r²SCAN+rVV10 gives trigonal Fe₃Br₂Cl₄ [P31m] a maximum local magnetic moment of 3.50 Bohr magnetons, a J_s of 0.00 T and an energy by which FM order is favored over the best competing order of -8 meV per magnetic atom.